With rev-vdW-DF2//r²SCAN+rVV10, we obtain for the reaction SiH2CH3* → SiH* + CH4(g) (elimination from an adsorbed fragment; the group's CH3 leaves with one of its own H atoms) at the two atoms of one dimer (Ge-SiH2CH3 and Ge-H) on otherwise hydrogen-covered germanium (001)-(2×1) surface (lateral cell area of 2.56 nm²) (remark: not checked against measurements) an overall reaction energy, products separated of 1.54 eV, a ΔE_r to the adsorbed product state, prior to desorption of 1.40 eV and an energy of desorption of the gaseous product of 0.14 eV.
Calculations on CH₃O* → CH₃* + O* on the Si-terminated (101̄1) surface of hexagonal MoSi₂ with r²SCAN+rVV10//rev-vdW-DF2 (remark: not checked against measurements) yield a ΔE_rxn (species adsorbed separately) of -0.95 eV.
Calculations on the reaction SiF3CH3* → CH3* + SiF3* on Si-terminated C54-TiSi2(111) with RPBE//rev-vdW-DF2 (remark: not checked against measurements) yield a ΔE_rxn (species adsorbed separately) of 0.43 eV.
Calculations on the reaction O-H* + Hf(NMe2)4 → O-Hf(NMe2)3* + HNMe2 (Hf(NMe2)4 = tetrakis(dimethylamido)hafnium) at a full inhibitor layer of trimethoxy(propyl)silane (bound by Si(nPr)(OMe)3 + H* → SiC5H13O2* + CH4O; 1.8 per nm²), less one molecule per cell, on TiN(111) with θ(O) = 1 at the next N sites and θ(H) = 1/3 on top of the O (slab cell with a surface area of 1.62 nm²) with r²SCAN+rVV10 (remark: not checked against measurements) yield an E(adsorbed products) − E(separated reactants) of -2.17 eV.
Calculations on the reaction Mo(cht)(CO)3 → Mo(cht)(CO)2* + CO (Mo(cht)(CO)3 = tricarbonyl(cycloheptatriene)molybdenum) at a full inhibitor layer of (dimethylamino)trimethylsilane (bound by SiMe3(NMe2) + H* → SiC3H9* + C2H7N; 2.8 per nm²) on amorphous SiO2 with 4.1 OH per nm² (1.45 nm² cell) with rev-vdW-DF2//r²SCAN+rVV10 (remark: not checked against measurements; a spectator ligand has slipped on or left its metal; one patch of a glass that a learned potential made; the slab has a lower form) yield an E(adsorbed products) − E(separated reactants) of 2.47 eV.
Calculations on the decomposition of surface-bound CH₃C(O)CHCHCHCHCH to surface-bound CH₂C(O)CHCHCHCHCH and hydrogen adatom on Mo(110) with RPBE//rev-vdW-DF2 (remark: not checked against measurements) yield a ΔE_rxn (species adsorbed separately) of -0.43 eV.
Calculations on the reaction Ni(tmeda)Cl2* + Al(N(CH3)2)2* → Ni(tmeda)Cl* + Al(N(CH3)2)2Cl* on Al/Ni-terminated NiAl(110) (tmeda: tetramethylethylenediamine) with optB88-vdW//rev-vdW-DF2 (remark: this method puts whole depositions too far uphill) yield a ΔE_rxn (species adsorbed separately) of -1.74 eV.
With optB88-vdW//rev-vdW-DF2, we obtain for the elementary step C₂H₄* → CH₂CH* + H* on C-covered Rh(111) with 4.0 preadsorbed C atoms per nm² (lateral cell area: 1.01 nm²) (remark: not checked against measurements) a ΔE_rxn (species adsorbed separately) of 0.29 eV.
With r²SCAN+rVV10//rev-vdW-DF2, we obtain for CH₃CCHC(CH₃)O* → CH₃CCHCCH₃* + O* on Al/Rh-terminated RhAl(110) (remark: not checked against measurements) a ΔE_rxn (species adsorbed separately) of -0.31 eV.
With optB88-vdW//r²SCAN+rVV10, we obtain for the reaction Hf(NEtMe)4 → C12H31HfN4* + H* (by C-H scission; Hf(NEtMe)4 = tetrakis(ethylmethylamido)hafnium) at a full inhibitor layer of acetylacetone (enol) (bound by Hacac → C5H7O2* + ½ H2; 2.7 per nm²), less one molecule per cell, on bare W(110) (1.48 nm² cell) (remark: not checked against measurements; other bonds change too) an E(adsorbed products) − E(separated reactants) of -1.40 eV.
With r²SCAN on r²SCAN+rVV10 geometries, we obtain for the reaction Hf-O + H2 → Hf-H + H-O of one molecule with one Hf-O bond in HfSiO₄ glass (one bond selected for low TS and product energies, r = 1.94 Å, CN(attacked Hf) = 7 O, CN(leaving O) = 2 Hf, angle at the leaving atom 122°) (remark: the same calculation in r2SCAN+rVV10 missed its lab check on reaction energies; a learned potential made the glass; other bonds change too; the search is unsure in glasses with a metal; the attacked bond doesn't fully break) a reaction energy ΔE referenced to the isolated molecule and the bare glass, negative if favorable of 0.28 eV.
Calculations on the reaction N-H* + MoCl5 → N-MoCl4* + HCl on amorphous Si₂N₂O surface terminated with 1.7 NH₂, 3.4 OH and 3.4 NH groups per nm² (slab cell with a surface area of 1.18 nm²) with r²SCAN+rVV10 (remark: not checked against measurements; its edge-sharing tetrahedra may be unusually reactive; one patch of a glass that a learned potential made; the adsorbed by-product has given its proton to another atom; the slab has a lower form) yield an E(adsorbed products) − E(separated reactants) of -1.31 eV and an energy required to desorb the gaseous product of 0.93 eV.